Simulation summary

[r2SCAN+rVV10] LaAlO₃ (amorphous), reaction Al-O + H2O → Al-OH + H-O of one molecule with one Al-O bond, at one 1.73 Å bond picked as typical, with the attacked Al bonded to 4 O, and the leaving O to 2 Al and 2 La at angles of 84°, 118° and 131° to the bond (remark: barely checked against measurements; a learned potential made the glass; other bonds change too; probably about 0.2 eV too low, to judge by coupled cluster on molecules; the search is unsure in glasses with a metal; the attacked bond doesn't fully break): energy of the activated complex relative to the free gas and the bare glass = 1.03 eV
[LAK on r2SCAN geometries] amorphous Ga-Zn-O with Ga:Zn = 5:1, O atom (bonded to 3 Ga; 2.08 Å from the defect) at an O vacancy (charge 0; the missing O was bonded to 3 Ga; nearest metals Ga at 1.6 Å, Ga at 1.7 Å, Ga at 2.1 Å, Zn at 2.8 Å and Ga at 3.0 Å) (remark: such values missed their lab check; a learned potential made the glass): ¹⁷O quadrupolar coupling constant C_Q = 4.82 MHz
[HSE] near-interface V_O–N defect in the Al₂O₃/In₀.₅Ga₀.₅As(110) stack, 0.3 Å into the amorphous Al2O3 from interface 1, the upper (110) face of In0.5Ga0.5As against Al2O3 (remark: one site in one model; this method missed its lab check): Fermi-contact term A_iso for As-75, atom of highest spin density, q = 0 = 194.2 MHz
[ωB97M-V/C-PCM//B3LYP-D4] Mo-O bond breaking by F⁻(aq) in MoO₃ modeled as a MoO₂(OH)-OMoO₂OH cluster, 3 further explicit waters, etchant at 1 mol/L, a path on which the metal first binds the new group (remark: this method missed its lab check; the metal has fewer neighbors than in many solids, so may react far more easily than its film; the metal may hold too few waters; ωB97M-V's barriers on metals are below measured ones; forms with a further bridge, which can be much lower, were left out): log10 of the Eyring rate constant per bond (s⁻¹) at 25 °C and 1 M etchant = 5.8